DFT results

r2SCAN run on InGa3BP5 in R3m, Sn substituting for In, 1 in 7 finished: unit-cell edge length a = 3.799 angstrom, length of lattice vector c = 47.00 angstrom, mean dopant–neighbour distance over the 4 closest atoms = 2.471 angstrom, relative change in volume per atom = -0.039 %
PBEsol run on InGaTe3 in P21/c, (001) surface, 11.0 Å film finished: electron affinity = 4.30 eV
r2SCAN-L run on CdZn2STe2 in C222, neutral Cd-on-Zn antisite, 24-atom cell finished: calculated largest energy gap near the Fermi level = 0.221 eV, calculated highest occupied to lowest unoccupied eigenvalue gap = 0.221 eV
HSE06 run on (010) Ca2Pd2Bi surface in C2/c, monoclinic, 8.5 Å thin film (remark: doubtful: it includes the strain energy of another functional's geometry) finished: surface energy = 0.72 J/m2
HSEsol run on (11-20) Nb2CuCS2 surface in P3m1, trigonal, 6.6 Å thin film finished: density of states N(E) averaged over approximately EF ± 0.2 eV = 0.136 states/eV per atom
v2-sregTM run on (110) NbCo3Al2 surface in P4/mmm, tetragonal, 7.8 Å thin film finished: density of states N(E) averaged over approximately EF ± 0.2 eV = 0.931 states/eV per atom
PET-OMat-S (machine-learned potential) run on Ta2MoCrN4 in P-6m2 finished: ΔHf = -0.69 eV per atom
r2SCAN+rVV10 run on In2Ga3AlAs6 in Pmm2, orthorhombic, In_{Ga}^0 center (site 2 of 2), 48-atom cell, chemical potentials of the pure elements (remark: doubtful: it includes the strain energy of another functional's geometry) finished: energy of formation = 0.14 eV
WC run on VW, (001) film, about 9 Å thick ({110} on the underlying cubic axes) finished: density of states N(E) averaged over approximately EF ± 0.2 eV = 0.907 states/eV per atom
HISS run on Pt5PdCu4 in P4/mmm, tetragonal (remark: doubtful) finished: density of states N(E) averaged over approximately EF ± 0.2 eV = 0.495 states/eV per atom
HSE06 run on (110) VRuRhZn surface in F-43m, cubic, 4.2 Å thin film finished: work function φ = 4.80 eV
HSE06 run on IrBiS in Pca21, orthorhombic (remark: doubtful: it includes the strain energy of another functional's geometry) finished: ΔHf = -0.39 eV per atom